Simulation summary

formula; functional; dipole moment [D]
gaseous Ta(CH3N(CH3)NH)I4; ωB97X-D3(BJ); 7.17
gaseous WO(CH3CH2O)F3; ωB97X-D3(BJ); 4.33
gaseous Ga(C2H5)2F; ωB97X-D3(BJ); 2.78
gaseous Al(CH3CH(CH3)O)(CH3)F; ωB97X-D3(BJ); 0.85